Computed values

pristine (001) facet of m-HfO₂, surface Hf atom (bonded to 5 O, and to 2 Cl of the adsorbate; 0.8 Å below the adsorbate-free surface's top heavy atom) beside intact adsorbed TaCl5, coverage 0.95 per nm² by PBEsol ΔSCF on r²SCAN+rVV10 geometries (remark: its lab check passed, but had no case like this; the surface is metastable, as it has a lower form; at best metastable, as a reacted form is lower; less sure for a transition metal in a compound) -> core-level Hf 4f7/2 binding-energy shift (relative to the substrate's own line) 0.18 eV